Simulation summary

DFT-r2SCAN run on Ru (101̄3) grain boundary (structure 2) with substitutional S at the tight site finished: E_seg per defect = -1.91 eV, EGB = -0.277 J m⁻², GB expansion eGB = 0.601 Å
PET-MAD (a learned potential) run on interfacial N hop in Si(001)/SiO₂ (model B, O-Si⁴⁺-O route around site 21, ∠Si-O-Si 150°/141°) finished: net energy change on hopping = 0.745 eV, migration barrier = 2.04 eV
r2SCAN (VASP, relaxed) run on indium dopant replacing germanium at film site 7, next to 7 Ti and 1 Ge atoms, in sample 1 of an amorphous Ti₀.₅₀Ge₀.₅₀ contact to germanium finished: energy of segregation from the bulk = 0.154 eV, n-SBH change = 0.0173 eV, volume change on adding the dopant = 9.72 Å3
PET-MAD (a learned potential) run on Si diffusion across the Si²⁺-O-Si²⁺ bridge with its first Si²⁺ replaced by Ge at the SiO₂/Si(001) interface (model A, site 10, Si-O-Si bond angle 139°, strain +6.0%) finished: net energy change on hopping = 0.875 eV, migration barrier = 1.96 eV